formula, symmetry, measured, functional, electron band mass [m_e]
AlGa₂YN₄, #6, -, PBE, 0.22
ordered In₀.₈Al₀.₂P₀.₄As₀.₆, #8, -, r2SCAN, 0.06
GaSe, C2/m, "GaSe (phase not stated): electron mass 0.5 m_e (in the basal plane, indirect-gap conduction band minimum)", r2SCAN+D3(BJ), 0.30
Zn4Sn2SiGeO12, R3, -, PBE, 0.21
Hf3SnGe2Si2O16, C2, -, mBJ, 0.63
ordered GaAl₀.₅In₀.₅O₃, #8, -, r2SCAN, 0.27
Sc₃GaBAl₃N₈, #6, -, PBEsol, 0.32
K₂CsCl₃, #12, -, LDA, 0.40